When an In atom (neighbours O at 2.04, 2.09, 2.12 and 2.23 Å; nearest metal Ga at 2.95 Å; 2.37 Å from the defect) at an O vacancy (charge +1; the missing O was bonded to 1 In, 1 Ga and 1 Zn; nearest metals Ga at 1.7 Å, Zn at 2.1 Å, In at 2.4 Å, Zn at 3.0 Å and Ga at 3.5 Å) in amorphous InGaZnO4 is calculated with LAK on r²SCAN geometries (remark: not checked against measurements; a learned potential made the glass; the isotropic part lacks core polarization; this form is never the stable one in HSE06), the isotropic part of the ¹¹⁵In hyperfine tensor is 109 MHz, the ¹¹⁵In hyperfine coupling tensor principal component (smallest in magnitude) is 93.0 MHz, the second-strongest principal hyperfine coupling to the indium-115 nucleus is 97.0 MHz and the strongest principal hyperfine coupling to the indium-115 nucleus is 137 MHz.